First-principles data

| Crystal | Space group | Case | Functional | Remark | Result |
|---|---|---|---|---|---|
| cubic ZnLi7 | Fm-3m | - | PBEsol+SOC | - | electronic DOS in a window of about ±0.2 eV centered on the Fermi energy 0.486 states/eV per atom |
| rhombohedral Bi2ScNaO6 | R3 | - | DFT (PBEsol) | without LO-TO splitting | highest optical phonon frequency at Γ 544 cm^-1 |
| Zn4O3S | I-42m | at 8 GPa | LDA (VWN) | - | calculated direct gap Eg,dir 0.872 eV |
| Sn3Ge2Si | Imm2 | - | hybrid DFT (HSE06) | - | calculated direct gap Eg,dir 0.352 eV; reciprocal of the direction-averaged inverse hole effective mass 0.045 m_e |